DFT results

MACE-MPA-0 (machine-learned potential) predicts that a carbon substitutional on nitrogen (CN) (site 4 of 4) in Zr₅HfN₆ (space group Pmmm) (substitution level 1/12) has a substitution energy E_sub of 1.23 eV.
DFT (r2SCAN) predicts that a fluorine substitutional on oxygen (FO) (next to 2 Ta) in NbTaO₅ (space group Pm) (substitution level 1/20) has a substitution energy E_sub of -0.63 eV.
MACE-MPA-0 (machine-learned potential) predicts that a carbon substitutional on nitrogen (CN) (site 6 of 8) in Zn₄Si₃GeN₈ (space group P1) (substitution level 1/16) has a substitution energy E_sub of 2.55 eV.
DFT (PBE) gives Se substituting for S in CuS2 (space group Pa-3) (1 in 16) (remark: doubtful: it includes the strain energy of another functional's geometry) a substitution energy E_sub of 0.21 eV.
DFT (PBEsol) gives a tungsten substitutional on indium (WIn) in rock-salt indium(III) nitride (substitution level 1/16) a substitution energy E_sub of 1.38 eV.
PET-MAD-S 1.6 (machine-learned potential) predicts that Te substituting for P in Ga3NPAs (space group P3m1) (1 in 4) has a substitution energy E_sub of 0.99 eV.
MACE-MPA-0 (machine-learned potential) gives a platinum substitutional on iron (PtFe) in Co₃Fe (space group P6̄m2) (substitution level 1/9) a substitution energy E_sub of -0.51 eV.
DFT-LDA predicts that Ga substituting for Si (site 2 of 2) in Si3GeO8 (space group Cmmm) (1 in 6) (remark: doubtful: it includes the strain energy of another functional's geometry) has a substitution energy E_sub of 4.68 eV.
PET-OMat-S (machine-learned potential) gives a chlorine substitutional on sulfur (ClS) (next to 2 Nb and 1 Ti) in NbTiS₄ (space group Cmmm) (substitution level 1/16) a substitution energy E_sub of -1.17 eV.
DFT-LDA predicts that a tin substitutional on aluminum (SnAl) (site 2 of 2) in defect chalcopyrite Al₂CdTe₄ (substitution level 1/10) (remark: doubtful: it includes the strain energy of another functional's geometry) has a substitution energy E_sub of 1.45 eV.
PET-OMAD-S (machine-learned potential) predicts that an aluminum substitutional on silicon (AlSi) in TaTiSi₂ (space group P6̄m2) (substitution level 1/18) has a substitution energy E_sub of 0.46 eV.
PW91 gives Ti substituting for Nb in CuNbO3 (space group R-3c) (1 in 8) (remark: doubtful: it includes the strain energy of another functional's geometry) a substitution energy E_sub of -0.51 eV.
DFT (r2SCAN) predicts that Hg substituting for In in CoCuInSb (space group Pmn21) (1 in 8) (remark: doubtful: it includes the strain energy of another functional's geometry) has a substitution energy E_sub of 0.74 eV.
DFT (PBEsol) gives a ruthenium substitutional on iron (RuFe) in Al₅Cu₄Fe (space group P4/mmm) (substitution level 1/4) a substitution energy E_sub of -0.58 eV.
PET-OMAD-S (machine-learned potential) predicts that an iridium substitutional on platinum (IrPt) in PtZrSi₂ (space group Pmn2₁) (substitution level 1/8) has a substitution energy E_sub of -0.07 eV.
SevenNet-l3i5 (machine-learned potential) gives a zinc substitutional on platinum (ZnPt) in Au₄Pt (space group R3̄m) (substitution level 1/7) a substitution energy E_sub of -0.74 eV.